Simulation summary

Au-In compound Au3In (Pm-3m, cubic), neutral Au(i), 32-atom supercell, Au-rich conditions
functional: OFR2
remark: doubtful: it includes the strain energy of another functional's geometry
defect formation enthalpy ΔHf: 1.01 eV

CrN2 (P-6m2)
functional: HSEsol
calculated minimum vertical band gap: 1.029 eV

Cr-W compound Cr3W (C2/m, monoclinic)
functional: PBEsol
remark: doubtful: it relaxed to a cell whose proportions differ from the given one's by over 8%
atomic volume: 12.4 Å³/atom

V-Ru-Zn compound VRu2Zn (Fm-3m, cubic), neutral Vac(V), periodic cell with 32 atoms
functional: PBEsol
DOS near EF (about ±0.4 eV): 0.885 states/eV per atom

LaYSc2Zn2In2 (P-4m2, tetragonal)
functional: r2SCAN
remark: doubtful: the cell and its end members may not have kept one structure
energy relative to the composition-weighted average of YScZnIn and LaScZnIn in their P42/mmc forms: -4.410 meV atom⁻¹

Ni-Cu-Zn-Al compound NiCuZnAl (P4mm, tetragonal)
functional: PBEsol
DOS near EF (about ±0.4 eV): 0.349 states/eV per atom

Ca-Pd compound Ca3Pd2 (P4/mbm, tetragonal), neutral V(Ca) (4-fold site), periodic cell with 30 atoms
functional: r2SCAN+D3(BJ)-ATM
DOS near EF (about ±0.4 eV): 0.437 states/eV per atom

Ti-Sn compound TiSn2 (Fddd, orthorhombic), (010) surface plane, 4.8 Å thick
functional: GAM
DOS near EF (about ±0.2 eV): 0.856 states/eV per atom

Cs2GeBr6 (Fm-3m, cubic)
functional: r2SCAN
formation energy from the elements: -1.42 eV per atom

W2V2S5Te3 (Pm, monoclinic)
functional: r2SCAN+D3(BJ)
DOS near EF (about ±0.4 eV): 0.506 states/eV per atom

Mg2Pd (I4/mcm)
functional: r2SCAN
unit cell dimension a: 6.318 Å
lattice parameter c: 5.652 Å
density ρ: 4.564 g/cm³
nearest-neighbor distance averaged over all atoms: 2.720 Å
smallest interatomic separation: 2.720 Å

Zr3MoHf2Ta2C4N4 (C2/m, monoclinic)
functional: PBEsol
remark: doubtful: the cell and its end members may not have kept one structure
energy relative to the composition-weighted average of Zr2HfTaC2N2 and Mo2HfTaC2N2 in their C2/m forms: -23.71 meV atom⁻¹

Sb6STe8, neutral S(Sb) (site 3 of 3) in a sheet, 30-atom host supercell, chemical potentials taken from the elemental phases
functional: PET-OMAD-S+D3(BJ) (machine-learned potential)
defect formation enthalpy ΔHf: 1.14 eV

francium sodium indium fluoride (Fr2NaInF6) (Fm-3m, cubic)
functional: r2SCAN
formation energy from the elements: -2.97 eV per atom

hafnium titanium nitride (HfTi4N4) (I4/m, tetragonal), neutral Ti(Hf), periodic cell with 36 atoms
functional: PBEsol
DOS near EF (about ±0.4 eV): 0.461 states/eV per atom

rubidium nickel oxide (Rb3NiO2) (P4_2/mnm, tetragonal), (100) surface plane, 6.2 Å thick
functional: PBEsol
work function: 1.79 eV